At the r²SCAN level, Pd<sub>12</sub>CuAu<sub>6</sub> (space group R-3) shows an avg. Bader vol. (Pd) of 15.2 Å³, an avg. Bader vol. (Cu) of 11.6 Å³ and an avg. Bader vol. (Au) of 17.0 Å³.
At the r²SCAN level, Y<sub>3</sub>GeS<sub>2</sub> (space group Immm) shows an avg. Bader vol. (Y) of 15.6 Å³, an avg. Bader vol. (Ge) of 33.2 Å³ and an avg. Bader vol. (S) of 28.2 Å³.
According to r²SCAN, VIr<sub>2</sub>Zn<sub>2</sub> (space group Cmmm) has an avg. Bader vol. (V) of 8.5 Å³, an avg. Bader vol. (Ir) of 18.2 Å³ and an avg. Bader vol. (Zn) of 13.5 Å³.
According to r²SCAN, Ba<sub>8</sub>AuIn<sub>2</sub> (space group C2/m) has an avg. Bader vol. (Ba) of 39.0 Å³, an avg. Bader vol. (Au) of 55.8 Å³ and an avg. Bader vol. (In) of 63.2 Å³.